DFT results

GaV2 in Fmmm, No. 69 | r²SCAN | density of states within about 0.4 eV of the Fermi energy: 0.866 states/eV per atom
Rh2CoAl4 in P4/mmm, neutral Al-on-Co antisite, 28-atom cell | r2SCAN+rVV10 | density of states within about 0.4 eV of the Fermi energy: 0.314 states/eV per atom | spin polarisation in the vicinity of the Fermi level: 12.05 % | net μ_spin per cell: 1.74 μ_B | maximum site-projected spin moment: 1.057 μ_B
rhombohedral CuLaO3 | v2-sregTM | density of states within about 0.4 eV of the Fermi energy: 0.259 states/eV per atom
CGe3Si6 in Imm2, No. 44, V_Si[0] defect (site 4 of 6), 50-atom supercell | HSE (remark: doubtful: the average over energy may be far from the value at the Fermi level itself, and can even change the other way) | density of states within about 0.4 eV of the Fermi energy: 0.023 states/eV per atom
Cu3Zn in I4/mmm, No. 139, Cd_Zn defect, 1 out of 9 | HSEsol | density of states within about 0.4 eV of the Fermi energy: 0.221 states/eV per atom
ordered Zr0.25Ti0.75Pd3 in P4/mmm, No. 123, V_Pd[0] defect (site 2 of 5), 32-atom supercell | GGA-PBEsol | density of states within about 0.4 eV of the Fermi energy: 0.835 states/eV per atom
Ge3Sr5 in I4/mcm, No. 140, Sb_Ge defect (9-fold site), 1 out of 12 | GGA-PBEsol (remark: doubtful: it relaxed to a cell whose proportions differ from the given one's by over 8%) | density of states within about 0.4 eV of the Fermi energy: 0.436 states/eV per atom
VSiC2 in P3m1 | r²SCAN | density of states within about 0.4 eV of the Fermi energy: 0.355 states/eV per atom
orthorhombic B2Ru, Ga_B defect, 25% Ga substitution | r²SCAN | density of states within about 0.4 eV of the Fermi energy: 0.277 states/eV per atom
Ba2InZn6 in P-3m1, No. 164 | r2SCAN+SOC | density of states within about 0.4 eV of the Fermi energy: 0.490 states/eV per atom
ordered Hf0.75Ti0.25N in C2/m, No. 12, B_N defect (site 1 of 5), 1 out of 24 | BEEF-vdW | density of states within about 0.4 eV of the Fermi energy: 0.354 states/eV per atom
MnMo2Ti in F-43m, No. 216, Fe_Mn defect, 1 out of 8 | GGA-PBEsol | density of states within about 0.4 eV of the Fermi energy: 0.685 states/eV per atom
Ag2Cu3NiSn2 in Pmm2, No. 25 | BLYP | density of states within about 0.4 eV of the Fermi energy: 0.360 states/eV per atom
Pd13Cu3 in Amm2 | r2SCAN+D3(BJ) | density of states within about 0.4 eV of the Fermi energy: 1.357 states/eV per atom
As4Ca2Ni3Pd in P-4m2, No. 115, In_Pd defect, 1 out of 4 | HSE | density of states within about 0.4 eV of the Fermi energy: 0.339 states/eV per atom
As3In6P2Sb in P3m1, No. 156, Sb_In[0] defect (site 3 of 6), 36-atom supercell | r2SCAN+SOC | density of states within about 0.4 eV of the Fermi energy: 0.411 states/eV per atom
AlIrNiY2 in Imm2, No. 44, Pd_Ir defect, 16.7% Pd substitution | HSE | density of states within about 0.4 eV of the Fermi energy: 0.554 states/eV per atom
Ni2PtZn3Zr3 in P31m, No. 157, Zr_Ni[0] defect, 27-atom supercell | r2SCAN+rVV10 | density of states within about 0.4 eV of the Fermi energy: 0.641 states/eV per atom
Ni2Te3Ti in P2_1/m, No. 11, Nb_Ti defect, 1 out of 4 | rVV10 | density of states within about 0.4 eV of the Fermi energy: 0.816 states/eV per atom
Cu4LaSc in Cmmm, No. 65 | HSE12s | density of states within about 0.4 eV of the Fermi energy: 0.574 states/eV per atom
NbSe6Te2W3 in P3m1, No. 156 | LDA | density of states within about 0.4 eV of the Fermi energy: 0.260 states/eV per atom
CuFeSb in R-3m, No. 166, Li_Cu defect (6-fold site), 1 out of 8 | SOGGA | density of states within about 0.4 eV of the Fermi energy: 0.752 states/eV per atom | spin polarisation in the vicinity of the Fermi level: -42.03 % | net μ_spin per cell: 14.06 μ_B | maximum site-projected spin moment: 1.904 μ_B
Au2NiZn in P4/mmm, No. 123, Au_Ni[0] defect, 32-atom supercell | HSE | density of states within about 0.4 eV of the Fermi energy: 0.191 states/eV per atom
TiW6 in R-3m, Ta substituting for Ti, 1 in 4 | HSE03 | density of states within about 0.4 eV of the Fermi energy: 0.362 states/eV per atom